Simulation summary

| formula | space group | system | functional | remark | result |
|---|---|---|---|---|---|
| tetragonal AlLa₂Mg | P4/mmm | - | r²SCAN+SOC | - | DOS near E_F (about ±0.4 eV) 0.762 states/eV per atom |
| tetragonal IrTaHf₂ | P4/mmm | (110) surface, 6.9 Å thick layer | r²SCAN+rVV10 | doubtful | DOS near E_F (about ±0.2 eV) 1.135 states/eV per atom |
| orthorhombic AlGaZn₂Ca | Imm2 | (100) surface, 6.1 Å thick layer | HSE06 | - | work function Φ 3.68 eV |
| tetragonal Rh₃Cr | I4/mmm | - | MACE-MPA-0 (machine-learned potential) | - | V/N 13.8 Å³/atom |
| tetragonal Ni₅Pt₃ | P4/mmm | (110) surface, 7.5 Å thick layer | r2SCAN | doubtful | surface energy σ 2.26 J/m² |
| tetragonal PtRh₂Ru | I4̄m2 | - | HSE03 | - | DOS near E_F (about ±0.2 eV) 0.970 states/eV per atom; Fermi-surface average of v_F 5.361 10⁵ m/s |
| trigonal MgCa₂BaSi₂O₈ | P3̄ | - | TASK | - | average electron effective mass 2.11 m_e |
| cubic Ni₆Pd₂N | Fm3̄m | - | HSE06 | doubtful: it includes the strain energy of another functional's geometry | formation energy per atom 0.13 eV atom⁻¹ |
| PbZnYb | - | (101̄0)-oriented film, thickness ≈ 8 Å, Hg substituted for the outermost Zn | HSE06 | doubtful | DOS near E_F (about ±0.2 eV) 0.435 states/eV per atom |
| Pd8GaGe2 | Immm | (001) surface, 11.6 Å film | r2SCAN | - | average nearest-neighbour interatomic distance 2.533 Å; separation of the film's two opposite outermost atomic planes 9.894 Å; minimum atomic pair distance r_min 2.478 Å |
| rhombohedral AuFeSr₂O₆ | R3̄ | (112̄0) surface, 11.2 Å thick layer | r2SCAN | not the ground state | DOS near E_F (about ±0.2 eV) 0.252 states/eV per atom; spin polarization around the Fermi energy 34.67 %; max. atomic spin moment m_s 3.127 Bohr magnetons |
| rhombohedral SnSb₂Te₄ | R3̄m | Ag at the Sb position, 1/8 substitution | rVV10 | - | ΔE_sub 0.57 eV |